Relaxed structures from a DFT study of these cases:
- HfCl4 adsorbed on amorphous HfO2 with 6.7 F per nm²
- the reaction HfCl4 → HfCl3* + Cl* on amorphous HfO2 with 6.7 F per nm²
- the reaction F* + HfCl4 → Cl* + HfFCl3 on amorphous HfO2 with 6.7 F per nm²

They can include metastable forms and reference structures, such as a clean host or a free molecule. Learned potentials proposed many of the starting structures, and made any amorphous part.

A slab (Cl4F8H6Hf29O55), relaxed in r2SCAN+rVV10 with the first 49 atoms held:
102
Lattice="11.0452 0 0 -0.3012 10.8186 0 0 0 30" pbc="T T F"
H 3.936 6.808 6
O 4.146 7.474 6.655
H 0.503 1.544 7.021
H 2.618 3.776 7.006
O 1.034 0.885 7.479
O 1.971 3.436 7.627
H 6.892 8.544 7.691
O 1.544 9.102 7.87
O 9.528 8.735 8.066
Hf 3.057 7.979 8.209
H 4.377 10.627 8.22
O 2.018 6.307 8.3
O 4.565 9.685 8.312
O 6.901 8.256 8.61
Hf -0.088 9.996 8.558
O 10.165 4.413 8.75
Hf 2.333 1.742 8.914
O 4.261 1.958 8.916
Hf 1.026 4.792 8.981
H 6.879 6.044 8.958
O 9.872 0.572 9.287
O 6.962 5.309 9.578
O 7.57 2.533 9.751
Hf 8.725 8.243 9.782
O 1.72 0.124 9.932
Hf 5.617 9.168 10.042
O 1.548 3.061 10.13
Hf 8.717 4.309 10.109
O 3.958 7.954 10.117
Hf 5.618 2.347 10.356
O 9.403 6.454 10.39
O 10.53 9.066 10.431
O 5.564 0.263 10.567
Hf 8.797 1.012 10.78
O 7.66 9.826 10.836
O 0.983 5.385 10.872
O 5.046 4.194 10.951
O 6.887 7.56 10.973
O 9.74 2.813 11.216
Hf 6.206 5.764 11.69
O 1.466 8.172 11.661
Hf 0.732 10.249 11.7
Hf -0.152 6.857 11.828
Hf 0.517 3.438 11.92
O 7.726 4.499 11.956
O 4.279 2.08 12.061
O 6.846 1.814 12.203
Hf 3.387 7.977 12.179
O 5.192 9.052 12.168
O 9.946 0.171 12.26
O 0.975 1.487 12.349
O 4.168 6.131 12.325
Hf 5.183 0.317 12.633
O 10.291 5.046 12.586
O 2.77 10.191 12.565
Hf 4.048 3.995 12.808
O 9.407 8.115 12.794
Hf 7.379 8.681 12.771
O 2.063 3.956 13.197
O 6.789 6.843 13.475
O 6.691 10.446 13.548
Hf 7.432 3.162 13.609
O 5.795 4.299 13.552
O 0.429 9.919 13.73
O 0.426 6.869 13.901
Hf 10.717 1.053 13.978
O 10.928 3.136 14.187
O 8.793 1.696 14.323
O 3.004 8.153 14.256
O 4.414 0.171 14.516
Hf 10.258 5.142 14.56
Hf 2.227 10.1 14.742
O 8.303 4.702 14.78
Hf 10.128 8.621 14.752
O 7.919 8.71 14.878
O 6.478 1.907 15.042
O 3.853 2.919 15.01
O 3.362 5.408 15.012
O 1.51 1.239 15.072
Hf 1.809 3.269 15.097
Hf 7.855 0.123 15.225
Hf 7.477 6.579 15.367
Hf 1.887 6.858 15.371
O 9.577 10.514 15.374
O 9.491 6.83 15.516
O 0.826 5.019 15.742
O 0.989 8.643 15.846
F 5.963 5.14 15.928
Hf 4.825 1.45 15.992
F 6.032 7.587 16.477
F 3.312 0.105 16.644
F 6.343 0.061 16.663
Hf 4.143 4.833 16.696
F 2.522 3.601 17.097
F 2.789 6.383 17.218
F 4.992 3.016 17.408
Cl 7.986 5.865 17.887
Cl 7.958 9.25 18.247
F 5.015 5.876 18.25
Hf 6.264 7.588 18.628
Cl 4.357 8.939 18.737
Cl 6.577 7.092 20.868

A slab (Cl4F8H6Hf29O55), relaxed in r2SCAN+rVV10 with the first 49 atoms held:
102
Lattice="11.0452 0 0 -0.3012 10.8186 0 0 0 30" pbc="T T F"
H 3.936 6.808 6
O 4.146 7.474 6.655
H 0.503 1.544 7.021
H 2.618 3.776 7.006
O 1.034 0.885 7.479
O 1.971 3.436 7.627
H 6.892 8.544 7.691
O 1.544 9.102 7.87
O 9.528 8.735 8.066
Hf 3.057 7.979 8.209
H 4.377 10.627 8.22
O 2.018 6.307 8.3
O 4.565 9.685 8.312
O 6.901 8.256 8.61
Hf -0.088 9.996 8.558
O 10.165 4.413 8.75
Hf 2.333 1.742 8.914
O 4.261 1.958 8.916
Hf 1.026 4.792 8.981
H 6.879 6.044 8.958
O 9.872 0.572 9.287
O 6.962 5.309 9.578
O 7.57 2.533 9.751
Hf 8.725 8.243 9.782
O 1.72 0.124 9.932
Hf 5.617 9.168 10.042
O 1.548 3.061 10.13
Hf 8.717 4.309 10.109
O 3.958 7.954 10.117
Hf 5.618 2.347 10.356
O 9.403 6.454 10.39
O 10.53 9.066 10.431
O 5.564 0.263 10.567
Hf 8.797 1.012 10.78
O 7.66 9.826 10.836
O 0.983 5.385 10.872
O 5.046 4.194 10.951
O 6.887 7.56 10.973
O 9.74 2.813 11.216
Hf 6.206 5.764 11.69
O 1.466 8.172 11.661
Hf 0.732 10.249 11.7
Hf -0.152 6.857 11.828
Hf 0.517 3.438 11.92
O 7.726 4.499 11.956
O 4.279 2.08 12.061
O 6.846 1.814 12.203
Hf 3.387 7.977 12.179
O 5.192 9.052 12.168
O 9.97 0.183 12.219
O 1.04 1.499 12.421
O 4.174 6.14 12.367
Hf 5.234 0.332 12.648
O 10.288 5.041 12.596
O 2.749 10.151 12.552
Hf 3.986 3.938 12.826
O 9.394 8.122 12.831
Hf 7.395 8.707 12.775
O 2.011 4.151 13.226
O 6.847 6.834 13.402
Hf 7.358 3.199 13.615
O 6.714 10.449 13.589
O 5.724 4.369 13.678
O 0.394 9.899 13.726
Hf 10.679 1.096 13.908
O 0.388 6.893 13.938
O -0.015 3.134 14.223
O 3.028 8.085 14.236
O 8.771 1.778 14.287
O 4.38 0.168 14.466
O 3.63 2.663 14.545
Hf 10.28 5.115 14.573
O 8.29 4.715 14.735
Hf 2.255 10 14.667
Hf 10.115 8.563 14.848
O 7.901 8.652 14.942
O 6.391 1.923 14.996
Hf 7.742 0.32 15.309
Hf 1.863 3.38 15.277
Hf 7.482 6.593 15.257
O 9.562 10.594 15.339
O 1.17 0.964 15.445
Hf 1.934 6.852 15.417
O 3.288 5.103 15.459
O 9.474 6.747 15.574
O 0.849 5.139 15.798
F 5.462 7.087 15.767
O 1.046 8.639 15.834
Hf 4.589 1.562 15.918
F 3.021 10.752 16.541
F 6.082 0.063 16.561
F 5.21 3.498 16.747
Hf 4.658 5.469 16.825
F 2.935 2.537 16.901
F 6.784 5.539 16.923
Hf 11.016 0.451 17.083
F 3.196 7.047 17.052
Cl 0.03 2.912 17.331
Cl 9.814 8.94 17.596
Cl 8.602 1.042 17.683
F 4.247 5.258 18.649
Cl 1.358 0.148 18.917

A slab (Cl4F8H6Hf29O55), relaxed in r2SCAN+rVV10 with the first 49 atoms held:
102
Lattice="11.0452 0 0 -0.3012 10.8186 0 0 0 30" pbc="T T F"
H 3.936 6.808 6
O 4.146 7.474 6.655
H 0.503 1.544 7.021
H 2.618 3.776 7.006
O 1.034 0.885 7.479
O 1.971 3.436 7.627
H 6.892 8.544 7.691
O 1.544 9.102 7.87
O 9.528 8.735 8.066
Hf 3.057 7.979 8.209
H 4.377 10.627 8.22
O 2.018 6.307 8.3
O 4.565 9.685 8.312
O 6.901 8.256 8.61
Hf -0.088 9.996 8.558
O 10.165 4.413 8.75
Hf 2.333 1.742 8.914
O 4.261 1.958 8.916
Hf 1.026 4.792 8.981
H 6.879 6.044 8.958
O 9.872 0.572 9.287
O 6.962 5.309 9.578
O 7.57 2.533 9.751
Hf 8.725 8.243 9.782
O 1.72 0.124 9.932
Hf 5.617 9.168 10.042
O 1.548 3.061 10.13
Hf 8.717 4.309 10.109
O 3.958 7.954 10.117
Hf 5.618 2.347 10.356
O 9.403 6.454 10.39
O 10.53 9.066 10.431
O 5.564 0.263 10.567
Hf 8.797 1.012 10.78
O 7.66 9.826 10.836
O 0.983 5.385 10.872
O 5.046 4.194 10.951
O 6.887 7.56 10.973
O 9.74 2.813 11.216
Hf 6.206 5.764 11.69
O 1.466 8.172 11.661
Hf 0.732 10.249 11.7
Hf -0.152 6.857 11.828
Hf 0.517 3.438 11.92
O 7.726 4.499 11.956
O 4.279 2.08 12.061
O 6.846 1.814 12.203
Hf 3.387 7.977 12.179
O 5.192 9.052 12.168
O 9.923 0.171 12.264
O 0.956 1.486 12.346
O 4.185 6.136 12.364
O 2.784 10.183 12.547
Hf 5.14 0.297 12.639
O 10.344 5.044 12.644
Hf 4.042 3.937 12.841
O 9.39 8.091 12.817
Hf 7.368 8.759 12.768
O 2.058 4.05 13.218
O 6.763 6.9 13.43
Hf 7.453 3.223 13.549
O 5.813 4.328 13.61
O 6.648 10.493 13.598
O 0.419 9.881 13.699
Hf 10.69 1.049 13.983
O 0.44 6.857 13.953
O 3.019 8.136 14.22
O 8.715 1.711 14.326
O -0.077 3.116 14.251
O 4.363 0.293 14.508
O 8.355 4.82 14.54
O 3.824 2.809 14.659
Hf 10.358 5.123 14.654
Hf 2.214 10.091 14.721
Hf 10.172 8.58 14.758
O 7.897 8.699 14.911
O 1.501 1.148 15.001
Hf 1.896 3.191 15.132
Hf 7.521 6.609 15.219
Hf 7.873 0.134 15.321
O 9.585 10.473 15.327
O 3.569 5.468 15.408
Hf 1.998 6.872 15.413
O 6.556 2.214 15.609
O 9.494 6.82 15.624
O 1.024 5.007 15.788
O 0.986 8.627 15.835
Hf 4.524 1.512 16.083
F 6.609 4.999 16.261
F 5.814 10.624 16.304
F 5.927 7.229 16.463
F 2.982 10.702 16.619
F 2.763 2.453 16.889
F 4.931 3.599 16.932
Hf 4.558 5.681 17.032
F 3.249 7.348 17.049
Hf 7.061 3.11 17.349
Cl 9.322 4.094 17.269
Cl 8.537 1.077 17.694
F 3.366 5.192 18.417
Cl 5.506 1.538 18.554
Cl 6.435 4.867 19.033

A slab (Cl4F8H6Hf29O55), relaxed in r2SCAN+rVV10 with the first 49 atoms held:
102
Lattice="11.0452 0 0 -0.3012 10.8186 0 0 0 30" pbc="T T F"
H 3.936 6.808 6
O 4.146 7.474 6.655
H 0.503 1.544 7.021
H 2.618 3.776 7.006
O 1.034 0.885 7.479
O 1.971 3.436 7.627
H 6.892 8.544 7.691
O 1.544 9.102 7.87
O 9.528 8.735 8.066
Hf 3.057 7.979 8.209
H 4.377 10.627 8.22
O 2.018 6.307 8.3
O 4.565 9.685 8.312
O 6.901 8.256 8.61
Hf -0.088 9.996 8.558
O 10.165 4.413 8.75
Hf 2.333 1.742 8.914
O 4.261 1.958 8.916
Hf 1.026 4.792 8.981
H 6.879 6.044 8.958
O 9.872 0.572 9.287
O 6.962 5.309 9.578
O 7.57 2.533 9.751
Hf 8.725 8.243 9.782
O 1.72 0.124 9.932
Hf 5.617 9.168 10.042
O 1.548 3.061 10.13
Hf 8.717 4.309 10.109
O 3.958 7.954 10.117
Hf 5.618 2.347 10.356
O 9.403 6.454 10.39
O 10.53 9.066 10.431
O 5.564 0.263 10.567
Hf 8.797 1.012 10.78
O 7.66 9.826 10.836
O 0.983 5.385 10.872
O 5.046 4.194 10.951
O 6.887 7.56 10.973
O 9.74 2.813 11.216
Hf 6.206 5.764 11.69
O 1.466 8.172 11.661
Hf 0.732 10.249 11.7
Hf -0.152 6.857 11.828
Hf 0.517 3.438 11.92
O 7.726 4.499 11.956
O 4.279 2.08 12.061
O 6.846 1.814 12.203
Hf 3.387 7.977 12.179
O 5.192 9.052 12.168
O 9.998 0.193 12.223
O 1.044 1.519 12.41
O 4.181 6.145 12.354
O 2.814 10.198 12.517
O 10.309 5.033 12.637
Hf 5.212 0.332 12.672
O 9.349 8.098 12.726
Hf 7.334 8.719 12.753
Hf 4.005 3.948 12.851
O 2.018 4.091 13.221
O 6.826 6.844 13.408
Hf 7.425 3.174 13.604
O 5.765 4.311 13.644
O 0.422 9.829 13.634
O 6.702 10.467 13.574
Hf 10.772 1.104 13.933
O 0.343 6.919 13.946
O 8.863 1.72 14.249
O 2.888 8.15 14.24
O 0.016 3.164 14.386
O 4.391 0.248 14.552
Hf 10.246 5.128 14.623
Hf 10.068 8.534 14.639
Hf 2.301 10.106 14.58
O 3.657 2.753 14.819
O 8.263 4.739 14.777
O 7.909 8.715 14.904
O 6.6 1.918 15.074
O 3.185 5.43 15.141
O 1.342 0.84 15.242
Hf 7.883 0.23 15.303
Hf 1.948 3.631 15.337
Hf 7.428 6.598 15.289
O 9.714 10.477 15.374
Hf 1.841 6.942 15.486
O 9.425 6.82 15.595
F 5.341 7.03 15.649
O 0.743 5.244 15.926
O 0.735 8.814 15.925
Hf 4.894 1.659 16.042
F 5.434 3.764 16.409
F 5.944 10.714 16.449
Hf 4.524 5.487 16.836
Hf 0.097 10.784 16.944
F 6.753 5.774 17.009
F 3.004 7.037 17.14
Cl 2.819 10.46 17.12
F 3.016 4.066 17.166
Cl 8.964 0.73 17.641
Cl 0.801 2.351 17.55
F 4.883 1.808 17.941
F 4.618 5.706 18.699
Cl 0.081 9.608 18.961

A slab (Cl4F8H6Hf29O55), relaxed in r2SCAN+rVV10 with the first 49 atoms held:
102
Lattice="11.0452 0 0 -0.3012 10.8186 0 0 0 30" pbc="T T F"
H 3.936 6.808 6
O 4.146 7.474 6.655
H 0.503 1.544 7.021
H 2.618 3.776 7.006
O 1.034 0.885 7.479
O 1.971 3.436 7.627
H 6.892 8.544 7.691
O 1.544 9.102 7.87
O 9.528 8.735 8.066
Hf 3.057 7.979 8.209
H 4.377 10.627 8.22
O 2.018 6.307 8.3
O 4.565 9.685 8.312
O 6.901 8.256 8.61
Hf -0.088 9.996 8.558
O 10.165 4.413 8.75
Hf 2.333 1.742 8.914
O 4.261 1.958 8.916
Hf 1.026 4.792 8.981
H 6.879 6.044 8.958
O 9.872 0.572 9.287
O 6.962 5.309 9.578
O 7.57 2.533 9.751
Hf 8.725 8.243 9.782
O 1.72 0.124 9.932
Hf 5.617 9.168 10.042
O 1.548 3.061 10.13
Hf 8.717 4.309 10.109
O 3.958 7.954 10.117
Hf 5.618 2.347 10.356
O 9.403 6.454 10.39
O 10.53 9.066 10.431
O 5.564 0.263 10.567
Hf 8.797 1.012 10.78
O 7.66 9.826 10.836
O 0.983 5.385 10.872
O 5.046 4.194 10.951
O 6.887 7.56 10.973
O 9.74 2.813 11.216
Hf 6.206 5.764 11.69
O 1.466 8.172 11.661
Hf 0.732 10.249 11.7
Hf -0.152 6.857 11.828
Hf 0.517 3.438 11.92
O 7.726 4.499 11.956
O 4.279 2.08 12.061
O 6.846 1.814 12.203
Hf 3.387 7.977 12.179
O 5.192 9.052 12.168
O 9.937 0.176 12.258
O 0.97 1.486 12.338
O 4.193 6.139 12.369
O 2.787 10.179 12.55
Hf 5.143 0.295 12.636
O 10.326 5.042 12.646
Hf 4.052 3.936 12.838
O 9.393 8.104 12.806
Hf 7.372 8.758 12.757
O 2.075 4.06 13.203
O 6.782 6.896 13.413
Hf 7.445 3.218 13.553
O 5.811 4.348 13.647
O 6.664 10.495 13.58
O 0.426 9.892 13.705
O 0.416 6.858 13.941
Hf 10.712 1.061 13.98
O -0.047 3.124 14.215
O 3.009 8.121 14.225
O 8.742 1.737 14.304
O 4.377 0.271 14.504
O 3.858 2.805 14.643
O 8.295 4.823 14.587
Hf 10.323 5.097 14.662
Hf 10.162 8.593 14.748
Hf 2.222 10.101 14.724
O 7.911 8.695 14.904
O 1.527 1.175 15.004
Hf 1.929 3.231 15.125
Hf 7.532 6.636 15.214
Hf 7.871 0.164 15.302
O 9.582 10.489 15.315
O 3.463 5.368 15.406
Hf 1.936 6.874 15.389
O 6.595 2.153 15.595
O 9.5 6.821 15.625
O 0.983 5.016 15.786
O 0.968 8.626 15.836
Hf 4.57 1.513 16.059
F 5.748 7.298 16.16
F 5.834 10.563 16.269
F 2.981 10.721 16.608
F 6.817 5.271 16.715
F 2.849 2.551 16.882
F 5.135 3.702 16.913
Hf 4.606 5.728 16.89
F 3.181 7.268 17.044
Cl 9.503 3.871 17.073
Hf 7.185 3.038 17.424
Cl 8.513 0.952 17.752
Cl 5.421 1.471 18.466
F 3.996 5.398 18.645
Cl 7.082 4.134 19.498

A slab (Cl4F8H6Hf29O55), relaxed in r2SCAN+rVV10 with the first 49 atoms held:
102
Lattice="11.0452 0 0 -0.3012 10.8186 0 0 0 30" pbc="T T F"
H 3.936 6.808 6
O 4.146 7.474 6.655
H 0.503 1.544 7.021
H 2.618 3.776 7.006
O 1.034 0.885 7.479
O 1.971 3.436 7.627
H 6.892 8.544 7.691
O 1.544 9.102 7.87
O 9.528 8.735 8.066
Hf 3.057 7.979 8.209
H 4.377 10.627 8.22
O 2.018 6.307 8.3
O 4.565 9.685 8.312
O 6.901 8.256 8.61
Hf -0.088 9.996 8.558
O 10.165 4.413 8.75
Hf 2.333 1.742 8.914
O 4.261 1.958 8.916
Hf 1.026 4.792 8.981
H 6.879 6.044 8.958
O 9.872 0.572 9.287
O 6.962 5.309 9.578
O 7.57 2.533 9.751
Hf 8.725 8.243 9.782
O 1.72 0.124 9.932
Hf 5.617 9.168 10.042
O 1.548 3.061 10.13
Hf 8.717 4.309 10.109
O 3.958 7.954 10.117
Hf 5.618 2.347 10.356
O 9.403 6.454 10.39
O 10.53 9.066 10.431
O 5.564 0.263 10.567
Hf 8.797 1.012 10.78
O 7.66 9.826 10.836
O 0.983 5.385 10.872
O 5.046 4.194 10.951
O 6.887 7.56 10.973
O 9.74 2.813 11.216
Hf 6.206 5.764 11.69
O 1.466 8.172 11.661
Hf 0.732 10.249 11.7
Hf -0.152 6.857 11.828
Hf 0.517 3.438 11.92
O 7.726 4.499 11.956
O 4.279 2.08 12.061
O 6.846 1.814 12.203
Hf 3.387 7.977 12.179
O 5.192 9.052 12.168
O 9.969 0.18 12.251
O 0.988 1.5 12.341
O 4.177 6.137 12.355
Hf 5.152 0.304 12.643
O 10.327 5.055 12.65
O 2.782 10.208 12.585
Hf 4.058 3.956 12.812
O 9.414 8.116 12.824
Hf 7.394 8.714 12.751
O 2.08 4.099 13.178
O 6.8 6.866 13.392
O 6.713 10.478 13.504
Hf 7.427 3.178 13.578
O 5.785 4.361 13.629
O 0.426 9.903 13.724
Hf 10.76 1.06 13.986
O 0.402 6.853 14.001
O -0.002 3.159 14.219
O 3.004 8.108 14.229
O 8.834 1.757 14.271
O 4.491 0.097 14.568
O 8.288 4.808 14.573
O 3.812 2.727 14.715
Hf 10.262 5.122 14.662
Hf 10.133 8.587 14.784
Hf 2.228 10.147 14.762
O 7.86 8.696 14.9
O 1.576 1.194 14.996
O 6.509 1.944 15.034
Hf 1.919 3.304 15.088
Hf 7.857 0.198 15.17
Hf 7.414 6.552 15.228
Hf 1.965 6.916 15.435
O 9.556 10.513 15.351
O 3.279 5.208 15.452
O 9.416 6.817 15.618
O 1.005 8.698 15.85
Hf 4.818 1.547 15.942
F 5.512 7.093 15.897
O 0.849 5.074 15.973
F 6.561 5.06 16.466
F 6.467 0.13 16.696
F 3.373 0.222 16.691
Cl 9.547 3.651 17.008
Hf 4.587 5.488 16.996
F 1.625 2.924 17.123
F 4.777 3.327 17.128
F 3.202 7.154 17.069
Hf 0.559 4.471 18.077
F 5.391 6.328 18.518
Cl 0.021 6.719 18.475
Cl 2.905 4.842 18.866
Cl -0.002 3.375 20.048

A slab (F8H6Hf28O55), relaxed in r2SCAN+rVV10 with the first 49 atoms held:
97
Lattice="11.0452 0 0 -0.3012 10.8186 0 0 0 30" pbc="T T F"
H 3.936 6.808 6
O 4.146 7.474 6.655
H 0.503 1.544 7.021
H 2.618 3.776 7.006
O 1.034 0.885 7.479
O 1.971 3.436 7.627
H 6.892 8.544 7.691
O 1.544 9.102 7.87
O 9.528 8.735 8.066
Hf 3.057 7.979 8.209
H 4.377 10.627 8.22
O 2.018 6.307 8.3
O 4.565 9.685 8.312
O 6.901 8.256 8.61
Hf -0.088 9.996 8.558
O 10.165 4.413 8.75
Hf 2.333 1.742 8.914
O 4.261 1.958 8.916
Hf 1.026 4.792 8.981
H 6.879 6.044 8.958
O 9.872 0.572 9.287
O 6.962 5.309 9.578
O 7.57 2.533 9.751
Hf 8.725 8.243 9.782
O 1.72 0.124 9.932
Hf 5.617 9.168 10.042
O 1.548 3.061 10.13
Hf 8.717 4.309 10.109
O 3.958 7.954 10.117
Hf 5.618 2.347 10.356
O 9.403 6.454 10.39
O 10.53 9.066 10.431
O 5.564 0.263 10.567
Hf 8.797 1.012 10.78
O 7.66 9.826 10.836
O 0.983 5.385 10.872
O 5.046 4.194 10.951
O 6.887 7.56 10.973
O 9.74 2.813 11.216
Hf 6.206 5.764 11.69
O 1.466 8.172 11.661
Hf 0.732 10.249 11.7
Hf -0.152 6.857 11.828
Hf 0.517 3.438 11.92
O 7.726 4.499 11.956
O 4.279 2.08 12.061
O 6.846 1.814 12.203
Hf 3.387 7.977 12.179
O 5.192 9.052 12.168
O 9.952 0.17 12.265
O 0.98 1.488 12.35
O 4.17 6.127 12.333
Hf 5.173 0.314 12.629
O 10.292 5.044 12.602
O 2.768 10.192 12.571
Hf 7.385 8.699 12.746
Hf 4.062 3.984 12.835
O 9.41 8.096 12.792
O 2.071 3.975 13.173
O 6.741 6.888 13.469
O 6.707 10.465 13.492
Hf 7.44 3.172 13.602
O 5.811 4.325 13.591
O 0.431 9.908 13.73
O 0.399 6.869 13.923
Hf 10.751 1.057 13.99
O -0.082 3.143 14.204
O 3.012 8.117 14.245
O 8.825 1.721 14.302
O 4.469 0.043 14.532
Hf 10.254 5.141 14.584
Hf 10.138 8.604 14.749
O 8.303 4.691 14.831
O 7.937 8.744 14.833
Hf 2.226 10.078 14.753
O 3.861 2.795 14.906
O 6.488 1.877 15
O 1.543 1.228 15.07
Hf 1.853 3.3 15.087
O 3.315 5.29 15.079
Hf 7.877 0.142 15.16
Hf 7.454 6.626 15.334
Hf 1.918 6.818 15.37
O 9.593 10.517 15.386
O 9.465 6.829 15.594
O 0.814 5.018 15.777
O 1.005 8.632 15.842
Hf 4.836 1.407 15.941
F 5.989 5.234 16.096
F 3.352 0.058 16.662
F 6.483 0.057 16.686
Hf 4.173 4.802 16.855
F 6.716 7.489 16.883
F 2.556 3.526 17.099
F 2.868 6.504 17.19
F 5.036 2.939 17.363
F 4.661 5.405 18.587

A slab (Cl4F8H6Hf29O55), relaxed in r2SCAN+rVV10 with the first 49 atoms held:
102
Lattice="11.0452 0 0 -0.3012 10.8186 0 0 0 30" pbc="T T F"
H 3.936 6.808 6
O 4.146 7.474 6.655
H 0.503 1.544 7.021
H 2.618 3.776 7.006
O 1.034 0.885 7.479
O 1.971 3.436 7.627
H 6.892 8.544 7.691
O 1.544 9.102 7.87
O 9.528 8.735 8.066
Hf 3.057 7.979 8.209
H 4.377 10.627 8.22
O 2.018 6.307 8.3
O 4.565 9.685 8.312
O 6.901 8.256 8.61
Hf -0.088 9.996 8.558
O 10.165 4.413 8.75
Hf 2.333 1.742 8.914
O 4.261 1.958 8.916
Hf 1.026 4.792 8.981
H 6.879 6.044 8.958
O 9.872 0.572 9.287
O 6.962 5.309 9.578
O 7.57 2.533 9.751
Hf 8.725 8.243 9.782
O 1.72 0.124 9.932
Hf 5.617 9.168 10.042
O 1.548 3.061 10.13
Hf 8.717 4.309 10.109
O 3.958 7.954 10.117
Hf 5.618 2.347 10.356
O 9.403 6.454 10.39
O 10.53 9.066 10.431
O 5.564 0.263 10.567
Hf 8.797 1.012 10.78
O 7.66 9.826 10.836
O 0.983 5.385 10.872
O 5.046 4.194 10.951
O 6.887 7.56 10.973
O 9.74 2.813 11.216
Hf 6.206 5.764 11.69
O 1.466 8.172 11.661
Hf 0.732 10.249 11.7
Hf -0.152 6.857 11.828
Hf 0.517 3.438 11.92
O 7.726 4.499 11.956
O 4.279 2.08 12.061
O 6.846 1.814 12.203
Hf 3.387 7.977 12.179
O 5.192 9.052 12.168
O 9.977 0.174 12.229
O 1 1.497 12.358
O 4.167 6.145 12.367
O 10.294 5.042 12.601
O 2.803 10.193 12.59
Hf 5.169 0.316 12.693
Hf 4.016 3.976 12.774
O 9.408 8.104 12.806
Hf 7.365 8.739 12.769
O 2.031 4.132 13.22
O 6.868 6.847 13.377
Hf 7.401 3.168 13.612
O 5.775 4.371 13.607
O 6.623 10.441 13.625
O 0.418 9.87 13.698
O 0.445 6.832 13.915
Hf 10.71 1.047 13.971
O -0.073 3.12 14.226
O 2.965 8.123 14.232
O 8.777 1.708 14.283
O 4.296 0.358 14.635
O 3.789 2.98 14.608
Hf 10.303 5.108 14.582
O 8.323 4.715 14.718
Hf 2.2 10.118 14.668
Hf 10.125 8.577 14.751
O 7.914 8.653 14.921
O 1.522 1.167 15.044
O 6.458 1.948 15.141
Hf 1.857 3.267 15.144
Hf 7.517 6.592 15.226
O 9.576 10.475 15.274
Hf 7.89 0.187 15.351
Hf 1.88 6.889 15.39
O 9.514 6.783 15.6
O 3.361 5.488 15.707
F 5.552 7.169 15.69
O 0.866 4.999 15.813
Hf 4.696 1.867 15.942
O 0.9 8.579 15.866
F 5.749 10.058 16.387
F 2.93 10.121 16.679
F 2.795 2.614 16.862
F 5.141 3.736 16.91
F 6.856 5.517 16.861
Hf 4.744 5.726 17.017
F 3.479 7.689 17.08
Cl 8.273 0.88 17.622
Hf 4.419 9.395 17.86
Cl 4.921 1.016 18.389
Cl 6.151 7.844 18.514
F 3.905 5.554 18.7
Cl 3.283 9.201 19.867
